First-principles data

At the r2SCAN+U level, La2CuO4 (space group Cmce) shows a stabilization energy of the most stable spin configuration found, collinear or not, relative to the trial's own configuration of 0.0 meV per magnetic atom, a frozen-geometry noncollinear (NCL) energy gain of 0.0 meV per magnetic atom, a stabilisation energy of non-collinear magnetic order with respect to the lowest-energy collinear order of 0.0 meV per magnetic atom, an energy gain of noncoplanar order over the lowest coplanar or collinear state of 0.0 meV per magnetic atom, a ΔE = E(FM) − E(lowest order, noncollinear included) of 181 meV per magnetic atom and a magnetization allowing for noncollinear spins of 0.00 T.

According to r2SCAN, a Heusler AlFe₂V(110) slab (no spin) has an E_surf of 3.30 J m-2.

According to r2SCAN, strontium zirconium silicide (SrZrSi) (space group P2₁/m) (remark: the magnetic order is undecided) has a largest atomic magnetic moment of 0.14 Bohr magnetons, a saturation magnetisation μ_0M_s of 0.01 T and an absolute value of the spin polarization at EF of 9 %.

According to HSE06, GeIrLi₂O₆ (space group Pnn2) has a magnetic moment of 0.00 μ_B/atom.

According to PBEsol, scandium zirconium nickel antimonide (Sc₃Zr₃NiSb₂) (space group P-62m) has a magnetic moment of 0.00 μ_B/atom.

At the r2SCAN level, InRhVO6 (space group Pm) shows an atomic volume of 12.1 A^3/atom.

At the r2SCAN level, Ti4MoGe3 (space group I4/mcm) shows a crystal density of 6.69 g/cc, an E_hull (compound itself excluded from the hull) of -2 meV atom⁻¹, a cohesive energy of 5.16 eV/atom and an electronic DOS g(EF) of 0.50 per eV per atom.

At the r2SCAN+U level, iron tungsten oxide (Fe₂W₂O₉) (space group Cmc2₁) shows a stabilisation energy of spiral magnetic order with respect to the lowest-energy collinear order of 11.0 meV per magnetic atom and a deviation from collinearity of the nearest mutually rotated spins in the spin spiral of 76 deg.

According to r2SCAN+rVV10, the Ca-Sn compound CaSn₂ (space group C2/m) has an atomic volume of 26.7 A^3/atom.

At the the RPA on the spins' coupling (on r2SCAN+U's orbitals) level, FeCN₃H₆Se₂ (space group P-1) shows a RPA energy gain of ferromagnetic over antiparallel alignment of -526 meV per magnetic atom.

According to G0W0 from r2SCAN (with r2SCAN's spin-orbit coupling added), As₃In₄P (space group P-43m) has a calculated minimum direct band gap (G0W0+SOC) of 0.50 eV and a calculated direct QP gap minus fundamental QP gap (G_0W_0, SOC included) of 0.00 eV.

According to r2SCAN+rVV10, CoGeS₄ (space group P1) has an atomic volume of 18.5 A^3/atom.

At the r2SCAN+rVV10 level, As₃ScSe₆ (space group P-1) shows a formation energy of -0.51 eV/atom.

According to r2SCAN+U, Sr4Mn3O9 (space group P321) has a largest atomic magnetic moment of 4.20 Bohr magnetons, a saturation magnetisation μ_0M_s of 0.00 T and a magnetic energy difference ΔE = E_other − EFM (lowest-energy other order) of -73.8 meV per magnetic atom.

According to PBE0, CaCd₃Na₄O₁₀Zr₂ (space group P-1) has a magnetic moment of 0.00 μ_B/atom.

According to r2SCAN, magnesium iridium oxide (Mg₃IrO₆) (space group Ia-3) has a largest atomic magnetic moment of 1.13 Bohr magnetons, a saturation magnetisation μ_0M_s of 0.00 T and a magnetic energy difference ΔE = E_other − EFM (lowest-energy other order) of -73 meV per magnetic atom.